{"compound": "CuPt-ordered GaAlAs2", "space_group": "R3m", "system": "at 1.5 GPa", "method": "PBEsol", "remark": "without LO-TO splitting", "highest-frequency Γ mode without LO–TO splitting [cm^-1]": 367}
{"compound": "Be2SSe", "space_group": "I-42d", "system": "at a pressure of 5 GPa", "method": "PBEsol", "remark": "without LO-TO splitting", "highest-frequency Γ mode without LO–TO splitting [cm^-1]": 671}